First-principles data

At the HISS+SOC level, BaO (P63/m) shows a theoretical bandgap energy of 2.95 eV. Experiment gives BaO (rocksalt, Fm-3m) a band gap of 4.0 eV.
At the HSEsol level, rhombohedral AlSiSe (R-3m) shows a theoretical bandgap energy of 1.69 eV.
According to TPSSh, monoclinic Zn2Mg2STe2Se (Pm) has a theoretical bandgap energy of 1.73 eV.
According to evGW0@r2SCAN, tetragonal ordered In0.25Ga0.75As (I-42m) has a theoretical bandgap energy of 1.13 eV. Measurements on In0.25Ga0.75As (alloy, F-43m) find a band gap of 1.18 eV (film, strained on GaAs, optical measurement).
According to PBEsol+D3, orthorhombic I4BrF3 (Imm2) (remark: doubtful: the gap is so narrow that the bands may be crossed or inverted) has a theoretical bandgap energy of 0.12 eV.
At the LAK level, MgCdO2 (I-42d) shows a theoretical bandgap energy of 1.78 eV.
At the hybrid DFT (HSE06) level, rhombohedral In2ScLaO6 (R-3) (lattice fixed to that of LaAlIn2O6) shows a theoretical bandgap energy of 4.75 eV.
At the hybrid DFT (HSE06) level, zinc-blende BP (F-43m) (-1% equibiaxial strain in (110)) shows a theoretical bandgap energy of 1.91 eV. Experiment gives unstrained BP (F-43m) a band gap of 2.0 eV (298 K).
At the GLLB-SC level, MgO (Fm-3m) (-0.8% uniaxial strain along [110]) shows a theoretical bandgap energy of 8.34 eV. Measurements on unstrained MgO (rocksalt, Fm-3m) find a band gap of 7.5 eV (approximate value).
At the SCAN level, tetragonal RhNb (P4/mmm) shows a theoretical bandgap energy of 0.00 eV. In the lab, RhNb (P4/mmm) shows a band gap of 0 eV (L1_0, a metal, no gap).
At the PBEsol+DMFT level, orthorhombic CoMn3La2Ge4 (C222) shows a theoretical bandgap energy of 0.00 eV.
At the hybrid DFT (HSE06) level, orthorhombic CdMgSeS (Pmm2) ((001) plane strained biaxially by -2.25%, remaining dimensions unchanged) shows a theoretical bandgap energy of 1.63 eV.
According to DFT (LDA), rhombohedral Al2InScN4 (R-3m) (-3.6% equibiaxial strain in (0001)) has a theoretical bandgap energy of 0.99 eV.
According to hybrid DFT (HSE06), monoclinic SnCd2K2Te4 (C2/m) has a theoretical bandgap energy of 1.48 eV.
According to HISS, orthorhombic Sn2Zn2HgTe5 (Imm2) (remark: doubtful: it relaxed to a cell whose proportions differ from the given one's by over 8%) has a theoretical bandgap energy of 0.00 eV.
At the HSE12s level, rhombohedral B2AsSb (R3m) (+1.5% strain applied along the [1-100] axis) shows a theoretical bandgap energy of 1.10 eV.
According to hybrid DFT (HSE06), KRhO2 (R-3m) has a theoretical bandgap energy of 3.26 eV.
According to hybrid DFT (HSE06), YCd2SbO6 (R3) has a theoretical bandgap energy of 3.50 eV.
At the DFT (PBEsol) level, Cu2Al3 (I4/mmm) shows a theoretical bandgap energy of 0.00 eV.
According to evGW@r2SCAN, monoclinic BaGeAs2O8 (C2/m) has a theoretical bandgap energy of 6.90 eV.
According to HSE06+D3(BJ), monoclinic AlSeAt (C2/m) has a theoretical bandgap energy of 1.94 eV.
At the SOGGA level, trigonal Zn2NaKP2 (P-3m1) shows a theoretical bandgap energy of 1.06 eV.
At the DFT (r2SCAN) level, tetragonal Pt5CdAs (P4/mmm) (lattice fixed to that of CdPt5P) shows a theoretical bandgap energy of 0.00 eV.
At the GFN1-xTB (tight binding) level, tetragonal Si7C (P-4m2) (-0.8% equibiaxial strain in (110)) shows a theoretical bandgap energy of 0.00 eV.